Simulation summary

PaVO<sub>5</sub> (space group #14), (001) facet | DFT-r2SCAN | specific surface energy 0.79 J/m²
CoAlO3 (space group R3c), (10-14) surface, no spin | DFT-r2SCAN (remark: may be polar) | specific surface energy 2.62 J/m²
Ta3Cd (space group P4/nmm), (001) surface | DFT-r2SCAN | specific surface energy 0.87 J/m²
NaNi<sub>2</sub>AlO<sub>6</sub> (space group #9), (101) facet, non-spin-polarized | r2SCAN+U+rVV10 (remark: may be polar) | specific surface energy 1.32 J/m²
Ba<sub>2</sub>BiScO<sub>6</sub> (space group #225), (211) facet | DFT-r2SCAN | specific surface energy 1.18 J/m²
K<sub>3</sub>Pd<sub>8</sub>Hg (space group #160), (10-11) facet | r2SCAN+rVV10 | specific surface energy 0.96 J/m²
KBaLuH<sub>6</sub> (space group #187), (10-11) facet | r2SCAN+rVV10 (remark: may be polar) | specific surface energy 0.85 J/m²
Ta4MoFe (space group P4/mmm), (111) surface | DFT-r2SCAN | specific surface energy 2.96 J/m²
TlTiTaO<sub>6</sub> (space group #14), (11-3) facet | r2SCAN+U | specific surface energy 1.02 J/m²
RbBa<sub>2</sub>AgHg<sub>2</sub>Se<sub>2</sub>S<sub>2</sub>F<sub>2</sub> (space group #12), (010) facet | DFT-r2SCAN (remark: may be polar) | specific surface energy 0.68 J/m²
G-phase Zr<sub>6</sub>Pd<sub>16</sub>Si<sub>7</sub>, (110) facet | DFT-r2SCAN | specific surface energy 1.70 J/m²
Ni<sub>7</sub>Pt (space group #225), (111) facet | DFT-r2SCAN | specific surface energy 1.99 J/m²
AcWN<sub>3</sub> (space group #160), (10-10) facet | DFT-r2SCAN (remark: may be polar) | specific surface energy 1.48 J/m²
GaAl<sub>2</sub>N<sub>3</sub> (space group #156), (10-11) facet | DFT-r2SCAN (remark: may be polar) | specific surface energy 2.78 J/m²
Fe6Sn2B (space group P-62m), (21-30) surface | DFT-r2SCAN | specific surface energy 1.18 J/m²
orthorhombic SmAlO<sub>3</sub>, (100) facet | DFT-r2SCAN | specific surface energy 1.74 J/m²